N12-SX run on MgCd2Se3 in P-3m1, (10-10) surface, 10.3 Å film finished: theoretical band gap E_g = 1.1 eV
DFT-r2SCAN run on VTiCN in #160 finished: average DOS within approximately ±0.4 eV of the Fermi level = 0.497 states/eV per atom
MACE-MPA-0+D3(BJ) (machine-learned potential) run on Sr8S2TeSe5 in Immm finished: atomic volume = 30 Å3/atom
DFT-PBEsol run on SnGe4S2Te3 in #160 finished: average electron effective mass = 0.16 mₑ
DFT-r2SCAN run on Y3RhGa3Sn2 (10-10) in #189, 12.4 Å thick finished: WF = 3.4 eV
r2SCAN+SOC run on CdZn5Te6 in #146 finished: theoretical largest energy gap near the Fermi level = 1.320 eV, theoretical energy of the lowest unoccupied state relative to the highest occupied state = 1.320 eV
DFT-PBEsol run on Ca4ZnCu5Al2 in #38 finished: bulk elastic modulus = 67 GPa
DFT-HSE06 run on TiIr2In (110) in #123, 10.5 Å thick finished: theoretical band gap E_g = 0.0 eV